Computed values

RPBE//rev-vdW-DF2 run on elementary step SiH2I2* → SiHI2* + H* on the Si termination of CoSi2(111) at 9.0 nm⁻² Cl precoverage, cell cross-section 1.12 nm^2 (remark: the surface itself rearranges; the layer rearranges into a higher form than its reference, and a lower one may exist; may include a further rebuilding of the surface; the clean surface's value is doubtful) finished: transition-state destabilisation relative to the clean surface, both energies referenced to the gas (positive = less stable) = 2.90 eV